transition-state theory on r²SCAN+rVV10 gives the reaction O-H* + CoCp2 → O-Co(C5H5)* + CpH (CoCp2 = bis(cyclopentadienyl)cobalt) on a-HfO$_2$ slab with 6.7 surface OH per nm² (1.19 nm² supercell, gas pressure 10 Pa) (remark: this method missed its lab check on sticking probabilities; a spin crossing wasn't calculated; its electronic state is in doubt; one patch of a glass that a learned potential made) a log10(net TOF / s⁻¹) at 150 °C, without competing reactions of -5.4, a log10(net TOF / s⁻¹) at 250 °C, without competing reactions of -4.5, a log10(net TOF / s⁻¹) at 350 °C, without competing reactions of -3.9 and a log10(net TOF / s⁻¹) at 450 °C, without competing reactions of -3.4.
transition-state theory on r²SCAN+rVV10 gives (1-ethyl-1,4-cyclohexadiene)(ethylbenzene)ruthenium adsorbed on a full inhibitor layer of 3-hexyne (bound by hexyne → C6H9* + ½ H2; 2.7 per nm²) on Cu (111), bare (1.48 nm² supercell, gas pressure 10 Pa) (remark: not checked against measurements; with estimated vibrations) a log10(equilibrium coverage) of the molecularly adsorbed species at 250 °C, as a fraction of sites and with reactions neglected of -9.1.
transition-state theory on optB88-vdW//r²SCAN+rVV10 gives HfCl4 adsorbed on a full inhibitor layer of aniline (bound by aniline → C6H6N* + ½ H2; 2.7 per nm²), less one molecule per cell, on W (110), bare (A = 1.48 nm² per cell) (remark: not checked against measurements; with estimated vibrations) an Arrhenius E$_a$ for molecular desorption at 250 °C of 2.27 eV, a log10(k$_{des}$/s⁻¹) for molecular desorption at 150 °C of -8.7, a log10(k$_{des}$/s⁻¹) for molecular desorption at 250 °C of -3.5 and a log10(k$_{des}$/s⁻¹) for molecular desorption at 350 °C of 0.0.
optB88-vdW//r²SCAN+rVV10 predicts that H2 adsorbed on TiN(111), with a full layer of O in the places of the next N, and H on one O in three, carrying the product of O-H* + Ru(acac)2(CO)2 → O-Ru(acac)(CO)2* + Hacac (1.62 nm² cell) (remark: not checked against measurements; the precursor's own reaction is doubtful) has a molecular adsorption energy, E(surface + molecule) − E(surface) − E(molecule) of -0.06 eV.
r²SCAN+rVV10 predicts that the reaction Ru(tmm)(CO)3 → Ru(tmm)(CO)2* + CO (Ru(tmm)(CO)3 = tricarbonyl(trimethylenemethane)ruthenium) on alpha-cristobalite SiO$_2$(101) with 4.9 surface hydroxyls per nm² present as single silanols (A = 1.63 nm² per cell) has a q$_{Bader}$ of the reacting O atom at the transition state of -1.47 e, a q$_{Bader}$ of the reacting Ru atom at the transition state of 0.86 e and a q$_{Bader}$ of the reacting C atom at the transition state of 1.12 e.
r²SCAN+rVV10 predicts that H2O adsorbed on a full inhibitor layer of butanoic acid (bound by nPrCOOH → C4H7O2* + ½ H2; 6.3 per nm²) on bare Ru(0001) (1.57 nm² cell) (remark: includes a rearrangement of the surface) has a d(O_ads–Ru_surf), shortest of 2.14 Å, a d(H_ads–O_surf), shortest of 1.63 Å and a net molecular charge in the adsorbed state (Bader partitioning) of 0.07 e.